We ran PBEsol on FeCo5Zn2 [I4/mmm] and found that its lowest Γ-point phonon frequency excluding acoustic modes (imaginary reported as negative) is 155.3 cm⁻¹.